* Ba₂CdSeO₆ (space group Fm-3m, #225): AM05 volume 13.8 Å³/atom
* TlCdBiCl₆ (space group P312, #149): MGGAC (remark: doubtful) electron effective mass 1.13 m_e
* AlCu (space group P6/mmm, #191), uniaxial [1-100] strain of +2.4%: AM05 density of states within about 0.2 eV of the Fermi level 0.302 states/eV per atom, uniaxial stress, positive in tension 3.140 GPa
* KMg₂Cd₂P₃ (space group R-3m, #166): PET-OMat-S (machine-learned potential) volume 24.3 Å³/atom